DFT results

r²SCAN+U gives MnVCl4 in Imma, #74 a largest spin moment within a sphere of 4.50 μB and a best other order less best altermagnet of -1.4 meV per magnetic atom.
r²SCAN+rVV10 gives ordered Rb1.5Na0.5NpSe3 in C2/m, #12 a largest spin moment within a sphere of 3.06 μB.
r²SCAN predicts that BaTc2F11 in I4/mcm, #140 has a largest spin moment within a sphere of 1.31 μB and a best other order less best altermagnet of -3.7 meV per magnetic atom.
r²SCAN predicts that Ag2PtF8 in C2/m, #12 has a largest spin moment within a sphere of 0.49 μB.